{"formula": "cubic V6FeSn", "sg": "Pm-3", "xc": "r2SCAN", "plasma frequency ωp [eV]": 2.17, "RMS Fermi velocity [×10⁵ m/s]": 1.64, "bulk resistivity × electron mean free path [×10⁻¹⁶ Ω m²]": 19.3}
{"formula": "Pt2AgIn4", "sg": "R-3m", "xc": "r2SCAN", "density of states at the Fermi energy [per eV per atom]": 0.38}
{"formula": "cubic MnRuRhSn", "sg": "F-43m", "xc": "r2SCAN", "real part of the dielectric constant at a wavelength of 633 nm": 7.7, "absorptive part ε2 of the complex permittivity for 633 nm light": 18}
{"formula": "rhombohedral YMg2Zn9", "sg": "R-3m", "xc": "r2SCAN", "G-modulus [GPa]": 45.3, "E-modulus [GPa]": 115, "ν": 0.27, "D_calc [g cm⁻³]": 6.17, "K [GPa]": 82.8, "universal anisotropy factor AU": 0.62}
{"formula": "tetragonal Rh2ZrGa", "sg": "I4/mmm", "xc": "r2SCAN", "color coordinate L*": 75, "colour parameter a*": -2, "CIELAB yellow-blue coordinate b*": 0.00, "C*": 2}
{"formula": "monoclinic Sr2Pd2Ag3", "sg": "C2/m", "xc": "r2SCAN", "G-modulus [GPa]": 17.6, "E-modulus [GPa]": 48.1, "ν": 0.37, "D_calc [g cm⁻³]": 7.46, "K [GPa]": 61.9, "universal anisotropy factor AU": 3.5}
{"formula": "trigonal Mg3Au2Zn2P4", "sg": "P-3m1", "xc": "r2SCAN", "average interband dielectric loss factor ε″ over the 800–2500 nm band": 9.7}
{"formula": "orthorhombic Ta3V3B4", "sg": "Amm2", "xc": "r2SCAN", "calculated band gap [eV]": 0.0}
{"formula": "tetragonal BaPt2As", "sg": "I-42d", "xc": "r²SCAN+rVV10", "bulk modulus K [GPa]": 81}
{"formula": "monoclinic HoAuO3", "sg": "P21/m", "xc": "r²SCAN shifted to the HSE06 gap", "refractive index in the long-wavelength limit": 2.33, "optical dielectric constant": 5.42, "refractive index at a wavelength of 589 nm": 2.43, "zero-frequency electronic birefringence Δn(0)": 0.339, "birefringence at 589 nm": 0.382, "photon energy hν at the 1 per micron onset of direct absorption [eV]": 3.02}
{"formula": "tetragonal Lu2HfIr3", "sg": "P4/mmm", "xc": "r2SCAN", "avg. Bader charge (Lu) [e]": 1.63, "avg. Bader charge (Hf) [e]": 1.83, "avg. Bader charge (Ir) [e]": -1.70}
{"formula": "rhombohedral Sc3Ni7Ga2", "sg": "R-3m", "xc": "r2SCAN", "avg. Bader charge (Sc) [e]": 1.57, "avg. Bader charge (Ni) [e]": -0.65, "avg. Bader charge (Ga) [e]": -0.07}
{"formula": "monoclinic TiMoGe4", "sg": "C2/m", "xc": "r2SCAN", "formation energy [eV/atom]": -0.2}
{"formula": "monoclinic KBCF6", "sg": "P21/c", "xc": "r2SCAN", "energy offset between the first and second valence bands [eV]": 0.00}
{"formula": "cubic CaNiSi", "sg": "P213", "xc": "HSE06", "calculated band gap [eV]": 0.0}
{"formula": "monoclinic SrZnIrO5", "sg": "C2/c", "xc": "r2SCAN", "net magnetic moment μ [μ_B/atom]": 0.0}
{"formula": "KLi3GeS4", "sg": "P-1", "xc": "r2SCAN", "formation energy [eV/atom]": -1.2}
{"formula": "orthorhombic BaSi6ON8", "sg": "Imm2", "xc": "r2SCAN", "calculated rate of change of the minimum vertical gap with the natural logarithm of volume [eV]": -1.22, "K [GPa]": 178}
{"formula": "monoclinic Na2ThGeS4", "sg": "P2/m", "xc": "r2SCAN", "mean Na Bader volume [Å3]": 9.5, "mean Th Bader volume [Å3]": 20.8, "mean Ge Bader volume [Å3]": 17.7, "mean S Bader volume [Å3]": 32.3}
{"formula": "tetragonal Y2Pt5Si2", "sg": "P4/mmm", "xc": "r2SCAN", "nearest-neighbour spacing d(Si–Si) [Å]": 2.34, "minimum Pt–Si interatomic distance [Å]": 2.40, "minimum Y–Pt interatomic distance [Å]": 2.93}
{"formula": "monoclinic MnSi", "sg": "P21/c", "xc": "r2SCAN", "C46 [GPa]": 0.3}
{"formula": "monoclinic V2O5", "sg": "Cc", "xc": "r2SCAN", "avg. Bader charge (V) [e]": 2.33, "avg. Bader charge (O) [e]": -0.93}
{"formula": "hexagonal Sr2Au7Zn12", "sg": "P-6", "xc": "r2SCAN", "C11 [GPa]": 111, "C12 [GPa]": 76.6, "C13 [GPa]": 70.8, "C33 [GPa]": 111, "C44 [GPa]": 28.8}
{"formula": "triclinic K3Pb2Cl8", "sg": "P-1", "xc": "r²SCAN+rVV10", "VBM-referenced center of mass of the occupied Cl 3p partial DOS [eV]": -1.84}
{"formula": "tetragonal FeIr8", "sg": "I4/mmm", "xc": "r²SCAN + spin-orbit coupling", "magnetic anisotropy constant K [MJ/m³]": 10.4, "magnetic anisotropy ΔE [meV per magnetic atom]": 8.1, "spin contribution to the magnetization [T]": 0.18}
{"formula": "orthorhombic Cu(SO2)2(PF6)2", "sg": "Fdd2", "xc": "r2SCAN", "avg. Bader charge (Cu) [e]": 1.45, "avg. Bader charge (P) [e]": 4.00, "avg. Bader charge (S) [e]": 2.55, "avg. Bader charge (O) [e]": -1.21, "avg. Bader charge (F) [e]": -0.81}
{"formula": "Cs2CuCdCl6", "sg": "I4/mmm", "xc": "HSE06", "calculated smallest direct band-gap energy Eg,dir [eV]": 2.53}
{"formula": "tetragonal MnIr8", "sg": "I4/mmm", "xc": "r2SCAN", "magnitude of ms(Mn) with SOC [μ_B]": 3.30, "magnitude of ms(Ir) with SOC [μ_B]": 0.24, "total spin moment (SOC included) [μB per formula unit]": 1.32}
{"formula": "tetragonal Ti6NiCu", "sg": "I4/mmm", "xc": "r2SCAN", "mean Ti Bader volume [Å3]": 14.6, "mean Ni Bader volume [Å3]": 18.2, "mean Cu Bader volume [Å3]": 17.4}
{"formula": "Fe2Ir3Zn", "sg": "P4/mmm", "xc": "r2SCAN", "logarithmic volume derivative of the magnetic moment": 0.38, "K [GPa]": 242}
{"formula": "triclinic C9H24CoNP2S", "sg": "P-1", "xc": "r²SCAN+rVV10", "minimum H–C interatomic distance [Å]": 1.09, "minimum N–C interatomic distance [Å]": 1.17, "minimum C–S interatomic distance [Å]": 1.64, "minimum C–P interatomic distance [Å]": 1.82, "minimum N–Co interatomic distance [Å]": 1.92}
{"formula": "triclinic MgCdS2", "sg": "P1", "xc": "r2SCAN", "electron effective mass mn* (density of states) [m_e]": 0.23, "Nc at 300 K [per cm³]": 2.8e+18, "energy separation between the two lowest conduction bands [eV]": 1.57, "effective mass of a hole (m*h) [m_e]": 1.5, "mdh* [m_e]": 3.6, "effective density of states at the valence band edge at 300 K [per cm³]": 1.7e+20}